Computed values

Formula & Symmetry & Case & Functional & Remark & Formation energy E$_f$ [eV] \\
\hline
PbRu$_2$ZrO$_6$ & R3 & neutral Pb monovacancy (V$_{\mathrm{Pb}}$), 40-atom supercell, referenced to the pure elements & PET-OMat-S (machine-learned potential) & - & 0.51 \\
HfNbMnCo & F$\bar{4}$3m & neutral Hf monovacancy (V$_{\mathrm{Hf}}$), 32-atom supercell, referenced to the pure elements & MACE-MPA-0 (machine-learned potential) & - & 3.22 \\
La$_6$SnBi & P4/mmm & neutral Bi-on-La antisite defect (Bi$_{\mathrm{La}}$) (next to 2 Bi, 8 La and 2 Sn), 32-atom supercell, referenced to the pure elements & LDA & doubtful: it includes the strain energy of another functional's geometry & -0.79 \\
RbNaAgSb & P2$_1$/m & neutral Ag-on-Sb antisite defect (Ag$_{\mathrm{Sb}}$), 32-atom supercell, referenced to the pure elements & r²SCAN & - & 2.99 \\
Ca$_2$Mg$_2$CuP$_3$ & P6$_3$/mmc & neutral P-on-Cu antisite defect (P$_{\mathrm{Cu}}$), 48-atom supercell, referenced to the pure elements & MS0 & doubtful: it includes the strain energy of another functional's geometry & 1.43 \\
ScNi$_4$Cu & F$\bar{4}$3m & neutral Sc-on-Cu antisite defect (Sc$_{\mathrm{Cu}}$), 24-atom supercell, referenced to the pure elements & MACE-MPA-0 (machine-learned potential) & - & -1.33 \\
VPd$_{14}$Ga & P4/mmm & neutral Pd monovacancy (v$_{\mathrm{Pd}}$) (site 1 of 5), 32-atom supercell, referenced to the pure elements & MACE-MPA-0 (machine-learned potential) & - & 1.19 \\
TiVSi$_4$ & C2/m & neutral Ti monovacancy (v$_{\mathrm{Ti}}$), 36-atom supercell, referenced to the pure elements & PET-OMAD-S (machine-learned potential) & - & 2.56 \\